Formula	System	Theory	Remark	F 1s XPS chemical shift referenced to the F atom bonded to N in the free NF3 molecule [eV]
dehydrated amorphous SiO2 surface exposing strained silicon atoms and bearing 1.4 free OH groups per square nanometer	F atom (bonded to Si of the surface; F-surface Si 1.58 Å) of reacted NF3 (split into FNO (with O from the slab, with no bond to the surface) and 2 × F (on Si)), areal coverage of 0.69 per square nanometer	PBEsol ΔSCF on r2SCAN+rVV10 geometries	not checked against measurements; one small patch, and a learned potential made the glass; the surface is metastable, as it has a lower form; other products may be lower	-2.30